{"compound": "CaZrAl2Pb2", "space_group": "#107", "method": "DFT-LDA", "ΔH_f [eV atom⁻¹]": -0.27}
{"compound": "CsRbSnBr2I4", "space_group": "Cm", "method": "DFT (PBE)", "ΔH_f [eV atom⁻¹]": -1.12}
{"compound": "ZnCd3S3Se", "space_group": "#8", "method": "PET-OMAD-S (machine-learned potential)", "ΔH_f [eV atom⁻¹]": -0.64}
{"compound": "Cd3ZnTeSe3", "space_group": "Amm2", "method": "AM05", "ΔH_f [eV atom⁻¹]": -0.47}
{"compound": "Al3As2P", "space_group": "#36", "method": "PBE+D3", "ΔH_f [eV atom⁻¹]": -0.54}
{"compound": "B1 LiF", "method": "SevenNet-l3i5 (machine-learned potential)", "ΔH_f [eV atom⁻¹]": -2.97, "experimental value": "formation enthalpy -612.1 kJ/mol (cubic, 298 K)"}
{"compound": "C40 TaSi2", "space_group": "#181", "method": "vdW-DF2", "remark": "doubtful: it includes the strain energy of another functional's geometry", "ΔH_f [eV atom⁻¹]": -0.03, "experimental value": "formation enthalpy -28 kcal/mol (approximate value)"}
{"compound": "ScCu3In2O6", "space_group": "#12", "method": "SevenNet-0 (machine-learned potential)", "ΔH_f [eV atom⁻¹]": -1.58}
{"compound": "BiSbS3", "space_group": "#8", "method": "PBE+D3(BJ)", "ΔH_f [eV atom⁻¹]": -0.41}
{"compound": "TaTi5C4Si2", "space_group": "#156", "method": "RPBE", "remark": "doubtful: it includes the strain energy of another functional's geometry", "ΔH_f [eV atom⁻¹]": -0.83}
{"compound": "ZrSn2Se5S", "system": "isolated sheet", "method": "WC", "remark": "doubtful: it includes the strain energy of another functional's geometry", "ΔH_f [eV atom⁻¹]": -0.66}
{"compound": "In4AlP4As", "space_group": "Cm", "method": "PET-OMat-S+D3(BJ) (machine-learned potential)", "ΔH_f [eV atom⁻¹]": -0.25}
{"compound": "GeSi2C2Sn", "space_group": "#8", "method": "r2SCAN meta-GGA", "ΔH_f [eV atom⁻¹]": 0.29}
{"compound": "LiAgBa2F6", "space_group": "#225", "method": "DFT (PBE)", "ΔH_f [eV atom⁻¹]": -2.96}
{"compound": "TiNbRu2", "space_group": "#225", "method": "DFT-LDA", "remark": "doubtful: it includes the strain energy of another functional's geometry", "ΔH_f [eV atom⁻¹]": -0.45}
{"compound": "Hf2P2S", "space_group": "#164", "method": "PET-OMat-S+D3(BJ) (machine-learned potential)", "ΔH_f [eV atom⁻¹]": -0.92}
{"compound": "Al4B2O", "space_group": "#8", "method": "DFT (PBEsol)", "ΔH_f [eV atom⁻¹]": -0.30}
{"compound": "CdMg3S2Se2", "space_group": "#35", "method": "DFT (PBEsol)", "ΔH_f [eV atom⁻¹]": -1.13}
{"compound": "Ta2NbC3", "space_group": "#71", "method": "DFT (PBE)", "remark": "doubtful: it includes the strain energy of another functional's geometry", "ΔH_f [eV atom⁻¹]": -0.63}
{"compound": "Ta2GaAl", "space_group": "#47", "method": "DFT (PBE)", "remark": "doubtful: it includes the strain energy of another functional's geometry", "ΔH_f [eV atom⁻¹]": -0.16}
{"compound": "Hf3Ti3Cr2N8", "space_group": "#71", "method": "r2SCAN meta-GGA", "ΔH_f [eV atom⁻¹]": -1.68}
{"compound": "Sn2Ge2S4Te3Se", "system": "isolated sheet", "method": "PET-MAD-S 1.6 (machine-learned potential)", "ΔH_f [eV atom⁻¹]": -0.18}
{"compound": "Ga3Al2P5", "space_group": "#8", "method": "PBE+D3(BJ)", "ΔH_f [eV atom⁻¹]": -0.47}
{"compound": "4H-PbI2", "method": "PET-OMAD-S (machine-learned potential)", "remark": "doubtful: it includes the strain energy of another functional's geometry", "ΔH_f [eV atom⁻¹]": -0.77, "experimental value": "PbI2 (P-3m1): formation enthalpy -175.48 kJ/mol (298 K)"}